DFT results

bare Ir(111) surface, surface Ir atom (bonded to 9 Ir, and to S of the adsorbate; 0.1 Å above the adsorbate-free surface's top heavy atom) beside intact adsorbed EtSH, coverage 0.98 × 10¹⁴ cm⁻² | PBEsol ΔSCF on r2SCAN+rVV10 geometries (remark: its lab check passed, but had no case like this) | Ir 4f7/2 binding energy (referenced to the Fermi level, calibrated to one measured line) 60.67 eV | Ir 4f7/2 chemical shift referenced to the substrate's own Ir 4f7/2 line -0.14 eV